DFT results

[PBEsol on HSE06 geometries] InGaZnO4 (space group P2/m), Al on Ga's site next to interstitial F, Ga and Zn ordered in rows, charge 0, spin 1/2, about C1 symmetry, nucleus: Zn with 5 O at 1.96 to 2.20 Å, 2.2 Å from the atom with the most spin (remark: the isotropic part lacks core polarization): ⁶⁷Zn isotropic hyperfine interaction A_iso = -15.4 MHz, axial hyperfine parameter b(⁶⁷Zn) (where A∥ = a + 2b) = 2.30 MHz